Q: What does PBE0-D3(BJ)//ωB97X-D3(BJ) give for the gas-phase EI fragmentation SnH3 + e⁻ → [SnH2]⁺ (ion–neutral complex) + H + 2e⁻ (remark: not checked against measurements)?
A: The E_th (thermochemical, 0 K) is 9.78 eV.

Task: estimate the r2SCAN-D4//ωB97X-D3(BJ) result for the electron-induced dipolar dissociation of gaseous InCl3(PH3) into Cl⁻ and InCl2(PH3)⁺ (remark: not checked against measurements).
Answer: E_th (thermochemical, 0 K) 7.36 eV

Task: estimate the r2SCAN-D4//ωB97X-D3(BJ) result for the gas-phase ion-pair formation e⁻ + InMe2(GeH3) → InMe2⁺ + GeH3⁻ + e⁻ (remark: not checked against measurements).
Answer: E_th (thermochemical, 0 K) 6.79 eV

Q: What does r2SCAN-D4//ωB97X-D3(BJ) give for the gas-phase dissociative electron attachment e⁻ + CuBr2 → CuBr⁻ + Br (remark: not checked against measurements; the double hybrid and the other functionals disagree)?
A: The E_th (thermochemical, 0 K) is 1.21 eV.

Task: estimate the B2GP-PLYP-D3(BJ)//ωB97X-D3(BJ) result for the gas-phase ion-pair formation e⁻ + Nb(NtBu)(OH) → Nb(NtBu)⁺ + OH⁻ + e⁻ (remark: not checked against measurements; a ground state's spin is unsure).
Answer: E_th (thermochemical, 0 K) 9.54 eV

Q: What does PBE0-D3(BJ)//ωB97X-D3(BJ) give for the gas-phase ion-pair formation e⁻ + MnCpF → MnCp⁺ + F⁻ + e⁻ (remark: not checked against measurements)?
A: The E_th (thermochemical, 0 K) is 8.82 eV.

Task: estimate the ωB97M-V//ωB97X-D3(BJ) result for the reaction SO2(OH)(g) + e⁻ → SO2⁺(g) + OH(g) + 2e⁻ (remark: not checked against measurements).
Answer: E_th (thermochemical, 0 K) 13.48 eV

Q: What does ωB97M-V//ωB97X-D3(BJ) give for the gas-phase dissociative ionization e⁻ + GeMe2(SiH3) → GeMe2 + SiH3⁺ + 2 e⁻ (remark: not checked against measurements; a structure keeps a stray imaginary mode)?
A: The E_th (thermochemical, 0 K) is 9.84 eV.

Task: estimate the PBE0-D3(BJ)//ωB97X-D3(BJ) result for the GeCl(OH)2 + Cl⁺ + 2e⁻ channel in the electron ionization of gas-phase GeCl2(OH)2 (remark: not checked against measurements).
Answer: E_th (thermochemical, 0 K) 16.89 eV

Task: estimate the ωB97M-V//ωB97X-D3(BJ) result for the gas-phase dissociative ionization e⁻ + BH(NHMe)2 → BH(NHMe)⁺ + NHMe + 2 e⁻ (remark: not checked against measurements).
Answer: E_th (thermochemical, 0 K) 11.80 eV

Q: What does B2GP-PLYP-D3(BJ)//ωB97X-D3(BJ) give for the gas-phase dissociative ionization e⁻ + RhMe(CO)2 → Rh(CO)2 + CH3⁺ + 2 e⁻ (remark: not checked against measurements)?
A: The E_th (thermochemical, 0 K) is 12.06 eV.

Task: estimate the B2GP-PLYP-D3(BJ)//ωB97X-D3(BJ) result for the gas-phase ion-pair formation e⁻ + ZnMe2(py) → ZnMe(py)⁺ + CH3⁻ + e⁻ (py: pyridine) (remark: not checked against measurements).
Answer: E_th (thermochemical, 0 K) 7.65 eV

Q: What does r2SCAN-D4//ωB97X-D3(BJ) give for the gas-phase ion-pair formation e⁻ + WCl3Br2 → WCl3Br⁺ + Br⁻ + e⁻ (remark: not checked against measurements)?
A: The E_th (thermochemical, 0 K) is 6.82 eV.

Task: estimate the CCSD(T)//ωB97X-D3(BJ) result for the dissociative attachment process e + HN3 → H⁻ + NNN in the gas phase (parent molecule: hydrazoic acid) (remark: not checked against measurements).
Answer: E_th (thermochemical, 0 K) 3.08 eV

Q: What does r2SCAN-D4//ωB97X-D3(BJ) give for dissociative electron attachment to gas-phase HfHCl2 yielding HfCl2⁻ + H (remark: not checked against measurements)?
A: The E_th (thermochemical, 0 K) is 1.91 eV.

Task: estimate the PBE0-D3(BJ)//ωB97X-D3(BJ) result for the dissociative attachment process e + RuOI2 → I⁻ + RuOI in the gas phase (remark: not checked against measurements; a ground state's spin is unsure).
Answer: E_th (thermochemical, 0 K) -0.55 eV

Q: What does PBE0-D3(BJ)//ωB97X-D3(BJ) give for dissociative ionization of gaseous SnCl3(NH2) by electron impact to give SnCl3 + NH2⁺ + 2 e⁻ (remark: not checked against measurements)?
A: The E_th (thermochemical, 0 K) is 13.98 eV.

Q: What does PBE0-D3(BJ)//ωB97X-D3(BJ) give for the dissociative attachment process e + GeFCl3 → Cl⁻ + GeFCl2 in the gas phase (remark: not checked against measurements)?
A: The E_th (thermochemical, 0 K) is 0.27 eV.

Q: What does PBE0-D3(BJ)//ωB97X-D3(BJ) give for the gas-phase dissociative ionization e⁻ + SnEtCl3 → SnCl3⁺ + C2H5 + 2 e⁻ (remark: not checked against measurements)?
A: The E_th (thermochemical, 0 K) is 11.35 eV.

Q: What does PBE0-D3(BJ)//ωB97X-D3(BJ) give for the gas-phase dissociative ionization e⁻ + InMe2(iPr) → InMe(iPr)⁺ + CH3 + 2 e⁻ (remark: not checked against measurements)?
A: The E_th (thermochemical, 0 K) is 8.22 eV.

Task: estimate the ωB97M-V//ωB97X-D3(BJ) result for the gas-phase dissociative electron attachment e⁻ + SiH(NiPr2) → Si(NiPr2)⁻ + H (remark: not checked against measurements; a ground state's spin is unsure).
Answer: E_th (thermochemical, 0 K) 3.22 eV

Task: estimate the CCSD(T)//ωB97X-D3(BJ) result for the gas-phase DEA pathway of MgBr(OH) with MgBr⁻ as the ionic fragment and OH as the neutral fragment (remark: not checked against measurements).
Answer: E_th (thermochemical, 0 K) 3.03 eV

Q: What does ωB97M-V//ωB97X-D3(BJ) give for the reaction SiCl2(NH2)(g) + e⁻ → SiCl2⁺(g) + NH2(g) + 2e⁻ (remark: not checked against measurements)?
A: The E_th (thermochemical, 0 K) is 12.24 eV.

Task: estimate the B2GP-PLYP-D3(BJ)//ωB97X-D3(BJ) result for the gas-phase dissociative electron attachment e⁻ + Ta(NtBu)F3 → Ta(NtBu)F2⁻ + F (remark: not checked against measurements).
Answer: E_th (thermochemical, 0 K) 5.09 eV